Na3AuIn2 in Fd-3m was studied in DFT-r2SCAN, where its SC gap equals 0.092 meV, its London penetration depth λ$_{L}$ equals 90 nm, its coherence length ξ equals 590 nm, its electronic specific heat coefficient γ including electron-phonon enhancement equals 9.7 mJ/(K² mol of formula units), its Fermi-level density of states g(E$_{F}$) summed over spin equals 0.46 per eV per atom and its ω$_{p}$ equals 2.7 eV.
ThRhGa in P-62m was studied in DFT-r2SCAN, where its SC gap equals 0.084 meV, its London penetration depth λ$_{L}$ equals 71 nm, its coherence length ξ equals 670 nm, its electronic specific heat coefficient γ including electron-phonon enhancement equals 5.9 mJ/(K² mol of formula units), its Fermi-level density of states g(E$_{F}$) summed over spin equals 0.57 per eV per atom and its ω$_{p}$ equals 3.3 eV.
Hf5Te4 in I4/m was studied in DFT-PBEsol, where its SC gap equals 0.025 meV, its London penetration depth λ$_{L}$ equals 85 nm, its coherence length ξ equals 1900 nm, its electronic specific heat coefficient γ including electron-phonon enhancement equals 18 mJ/(K² mol of formula units), its Fermi-level density of states g(E$_{F}$) summed over spin equals 0.61 per eV per atom and its ω$_{p}$ equals 2.7 eV.
Within PBEsol with spin–orbit coupling, Th3P4-type La$_{3}$Te$_{4}$ is found to have a SC gap of 0.36 meV, a relative width of the superconducting gap distribution of 20 %, a London penetration depth λ$_{L}$ of 120 nm, a coherence length ξ of 82 nm, an electronic specific heat coefficient γ including electron-phonon enhancement of 26 mJ/(K² mol of formula units) and a Fermi-level density of states g(E$_{F}$) summed over spin of 0.95 per eV per atom.
Within DFT-r2SCAN, La$_{2}$NiSb$_{4}$ in P$\bar{4}$m2, #115 is found to have a SC gap of 0.031 meV, a London penetration depth λ$_{L}$ of 65 nm, a coherence length ξ of 2500 nm, an electronic specific heat coefficient γ including electron-phonon enhancement of 12 mJ/(K² mol of formula units), a Fermi-level density of states g(E$_{F}$) summed over spin of 0.52 per eV per atom and an ω$_{p}$ of 3.6 eV.
Within DFT-r2SCAN, B2 RuAl in Pm$\bar{3}$m, #221 is found to have a SC gap of 0.038 meV, a London penetration depth λ$_{L}$ of 29 nm, a coherence length ξ of 2600 nm, an electronic specific heat coefficient γ including electron-phonon enhancement of 5.0 mJ/(K² mol of formula units), a Fermi-level density of states g(E$_{F}$) summed over spin of 0.77 per eV per atom and an ω$_{p}$ of 8.0 eV.
ScPdGa in Pnma was studied in DFT-r2SCAN, where its SC gap equals 0.23 meV, its relative width of the superconducting gap distribution equals 57 %, its London penetration depth λ$_{L}$ equals 54 nm, its coherence length ξ equals 310 nm, its electronic specific heat coefficient γ including electron-phonon enhancement equals 5.2 mJ/(K² mol of formula units) and its Fermi-level density of states g(E$_{F}$) summed over spin equals 0.45 per eV per atom.
Within DFT-r2SCAN, BaPdSi3 in I4mm is found to have a SC gap of 0.47 meV, a relative width of the superconducting gap distribution of 43 %, a London penetration depth λ$_{L}$ of 50 nm, a coherence length ξ of 210 nm, an electronic specific heat coefficient γ including electron-phonon enhancement of 6.6 mJ/(K² mol of formula units) and a Fermi-level density of states g(E$_{F}$) summed over spin of 0.35 per eV per atom.
Within DFT-r2SCAN, V$_{5}$RuSi$_{2}$ in P$\bar{4}$m2, #115 is found to have a SC gap of 0.12 meV, a London penetration depth λ$_{L}$ of 78 nm, a coherence length ξ of 390 nm, an electronic specific heat coefficient γ including electron-phonon enhancement of 13 mJ/(K² mol of formula units), a Fermi-level density of states g(E$_{F}$) summed over spin of 0.48 per eV per atom and an ω$_{p}$ of 3.0 eV.
Within DFT-r2SCAN, YRhGa in Pnma is found to have a SC gap of 0.24 meV, a relative width of the superconducting gap distribution of 43 %, a London penetration depth λ$_{L}$ of 67 nm, a coherence length ξ of 220 nm, an electronic specific heat coefficient γ including electron-phonon enhancement of 6.5 mJ/(K² mol of formula units) and a Fermi-level density of states g(E$_{F}$) summed over spin of 0.58 per eV per atom.
Within DFT-r2SCAN, Sc$_{3}$Ge$_{7}$ in Cmmm, #65 is found to have a SC gap of 0.21 meV, a relative width of the superconducting gap distribution of 61 %, a London penetration depth λ$_{L}$ of 52 nm, a coherence length ξ of 450 nm, an electronic specific heat coefficient γ including electron-phonon enhancement of 11 mJ/(K² mol of formula units) and a Fermi-level density of states g(E$_{F}$) summed over spin of 0.31 per eV per atom.
Ba2Ga7Sn in P-4m2 was studied in DFT-r2SCAN, where its SC gap equals 0.026 meV, its London penetration depth λ$_{L}$ equals 46 nm, its coherence length ξ equals 5800 nm, its electronic specific heat coefficient γ including electron-phonon enhancement equals 7.7 mJ/(K² mol of formula units), its Fermi-level density of states g(E$_{F}$) summed over spin equals 0.24 per eV per atom and its ω$_{p}$ equals 5.1 eV.